DFT results

At the HSE06+D3 level, C2H6Hg (P2_1/c, #14) (under 2 GPa) shows a calculated energy gap of 5.24 eV. According to DFT-PBEsol, Hf4N3 (R-3m) has an enthalpy of formation of -1.73 eV atom⁻¹. According to SevenNet-l3i5 (machine-learned potential), BaSrSnS4 (I4mm, #107) has a cell volume per atom of 27.8 Å^3/atom. At the MACE-MPA-0 (machine-learned potential) level, Hf6NO (P3, #143) shows a transverse wave speed c_T in a polycrystalline solid of 2.222 km/s and an elastic-constant Debye temperature T_D of 286.7 K. At the hybrid DFT (HSE06) level, Cr2OSBr2 (Pmmn, #59) (under 0.5 GPa) shows a net magnetic moment μ of 1.00 μB per atom. At the PET-MAD-S 1.6 (machine-learned potential) level, Ta2Cd (Fmmm) (remark: without LO-TO splitting) shows a highest optical phonon frequency at Γ of 163 cm^-1. At the r2SCAN+rVV10 level, Si2H2Cl4 (P2_1/c, #14) shows a cell volume per atom of 22.6 Å^3/atom. According to TM, higher manganese silicide Mn4Si7 (+0.8% [001] uniaxial strain) (remark: doubtful: the cell isn't fully relaxed) has a reciprocal of the direction-averaged inverse hole effective mass of 2.018 mₑ, a strain-induced change in total energy of 0.803 meV atom⁻¹ and a longitudinal stress in uniaxial tension (+) or compression (−) of 2.865 GPa. According to hybrid DFT (HSE06), Mg2Pd6B (Fm-3m, #225) (+3% [110] uniaxial strain) has a DOS within ~0.2 eV of E_F of 0.176 states/eV per atom. At the DFT (r2SCAN) level, In6N3PAs2 (P3m1, #156) (P3m1 atomic arrangement with 33% mixed pairs) shows an a-axis length of 3.872 angstrom, a c lattice constant of 19.53 angstrom, a density ρ of 5.969 g/cm^3 and an average nearest-neighbour interatomic distance of 2.291 angstrom. At the DFT (r2SCAN) level, CrFe6Ge6 (P6/mmm, #191) shows a DOS within ~0.4 eV of E_F of 0.424 states/eV per atom, a spin polarisation in the vicinity of the Fermi level of -22.51 % and a largest atomic spin magnetic moment of 3.612 μ_B. At the TASK level, Ag3AsS4 (I-42m, #121) shows a calculated energy gap of 1.26 eV.